First-principles data

crystal & symmetry & case & functional & remark & formation energy [eV] \\
\hline
Ca2ZnGa6 & C2/m & neutral Ga-on-Zn antisite, 36-atom cell, from the pure elements & r²SCAN & - & -0.01 \\
matlockite-type calcium hydride chloride & - & neutral hydrogen vacancy, 48-atom supercell, referenced to the pure elements & r²SCAN & - & 1.49 \\
SnSrSeTe & Pmm2 & neutral tin antisite on the strontium site, 32-atom supercell, referenced to the pure elements & LDA & doubtful: it includes the strain energy of another functional's geometry & 3.60 \\
ScMg$_{2}$SbO$_{6}$ & R3 & neutral antimony antisite on the magnesium site (site 2 of 2), 40-atom supercell, referenced to the pure elements & HSE06 & doubtful: it includes the strain energy of another functional's geometry & 8.04 \\
Ru$_{2}$MnNb & P4/mmm & neutral ruthenium antisite on the niobium site, 32-atom supercell, referenced to the pure elements & PBEsol & doubtful & 2.36 \\
Au8In3 & C2/m & neutral H interstitial, 33-atom cell, In-rich & PBEsol & - & 0.76 \\
Zr3SnTe8 & P63mc & neutral Sn interstitial, 24-atom cell, from the pure elements & r²SCAN & - & -0.88 \\
CuMg$_{2}$Ca$_{2}$P$_{3}$ & P6$_{3}$/mmc & neutral magnesium antisite on the copper site, 48-atom supercell, referenced to the pure elements & r²SCAN & - & 0.99 \\
Ta2Mo2S3Se5 & P3m1 & neutral Ta-on-Mo antisite (site 2 of 2), 36-atom cell, from the pure elements & r²SCAN+rVV10 & - & -0.40 \\
Bi$_{2}$Ba$_{2}$O$_{2}$Te$_{3}$ & C2/m & neutral tellurium vacancy (6-fold site), 27-atom supercell, referenced to the pure elements & r²SCAN+SOC & doubtful: it includes the strain energy of another functional's geometry & 1.83 \\
plutonium dihydride & Fm-3m & neutral carbon interstitial, hydrogen-rich, 24 atoms/cell & r²SCAN & not the ground state & 0.91 \\
AlGa$_{2}$Sb$_{3}$ & Cm & neutral antimony vacancy (next to 2 Al and 2 Ga), 36-atom supercell, referenced to the pure elements & r²SCAN & doubtful & 3.42 \\
NpN & Fm-3m & neutral Np vacancy, 32-atom cell, N-rich & r²SCAN & doubtful: it includes the strain energy of another functional's geometry & 0.11 \\
Co$_{4}$AsSb$_{3}$ & Pmm2 & neutral cobalt antisite on the antimony site (site 2 of 3), 32-atom supercell, referenced to the pure elements & MS1 & doubtful: it includes the strain energy of another functional's geometry & 1.12 \\
Ga$_{3}$Ba$_{2}$Si & Fmmm & neutral gallium vacancy (site 1 of 2), 24-atom supercell, referenced to the pure elements & SevenNet-l3i5 (machine-learned potential) & - & 1.17 \\
HgSnSe$_{2}$ & R3m & neutral tin antisite on the mercury site, 28-atom supercell, referenced to the pure elements & rVV10 & - & -1.40 \\